DFT results

r²SCAN run on theta-NTa (P-6m2), dilute magnesium on the tantalum site (MgTa) finished: heat of solution at saturation = 2.93 eV, change of volume = -0.6 Å³ per solute atom